An O atom (bonded to 2 In, 1 Ga and 1 Zn; 3.92 Å from the defect) at interstitial H (charge +1; as a hydroxyl; nearest metals Ga at 2.5 Å, Ga at 2.5 Å, Zn at 2.6 Å, In at 2.9 Å and In at 3.2 Å) in amorphous InGaZnO4 of low density (4.75 g/cm³) was studied in HSE06 on r²SCAN geometries (remark: such values missed their lab check; a learned potential made the glass; the structure isn't a minimum in HSE06), where its ¹⁷O quadrupole coupling constant (C_Q) equals -2.78 MHz.